Computed values

compound	symmetry	functional	remark	result	experiment
As2BaCaSr	Cmc21	DFT-PBEsol	doubtful	mean electronic relative permittivity 8.365; long-wavelength refractive index (mean over directions) 2.892	-
BaO3Zr	R-3	DFT (r2SCAN)	-	mean electronic relative permittivity 3.923; long-wavelength refractive index (mean over directions) 1.981; birefringence (extraordinary less ordinary index) -0.077	BaO3Zr (Pm-3m): electronic permittivity = 4
Mg2Al3GaO8	Cm	DFT-PBEsol	-	mean electronic relative permittivity 3.527; long-wavelength refractive index (mean over directions) 1.878	-
NSi	Pnnm	r²SCAN+D3(BJ)	-	mean electronic relative permittivity 4.829; long-wavelength refractive index (mean over directions) 2.197	NSi (phase not stated): refractive index = 2.2 (at 1550 nm, LPCVD film, nominal composition)
MgBeSe2	I-42d	r²SCAN+D3(BJ)-ATM	-	mean electronic relative permittivity 4.949; long-wavelength refractive index (mean over directions) 2.225; birefringence (extraordinary less ordinary index) -0.007	-
Au4Cs5I2Rb	C2/m	DFT-PBEsol	-	mean electronic relative permittivity 3.546; long-wavelength refractive index (mean over directions) 1.883	-
HgGaAlTe2Se2	C2	r²SCAN+D3(BJ)	-	mean electronic relative permittivity 7.995; long-wavelength refractive index (mean over directions) 2.828	-
Ba6Bi2Br3Sb	C2/m	DFT (r2SCAN)	doubtful	mean electronic relative permittivity 6.178; long-wavelength refractive index (mean over directions) 2.486	-